Computed values

the (100) LaSrGe₄ surface [No. 119] (11.2 Å film) was studied in DFT (PBEsol), where its density of electronic states g(E) within roughly 0.2 eV on either side of the Fermi level equals 0.475 states/eV per atom.
Within hybrid DFT (HSE06), the (101̄0) Ru₅W surface [No. 189] (4.1 Å film) is found to have a density of electronic states g(E) within roughly 0.2 eV on either side of the Fermi level of 0.702 states/eV per atom.